Calculated properties

We ran rSCAN on LiPt6Pd in P4/mmm (-3% uniaxial strain along [001], other dimensions held) and found that its density of states within about 0.2 eV of the Fermi level is 0.938 states/eV per atom.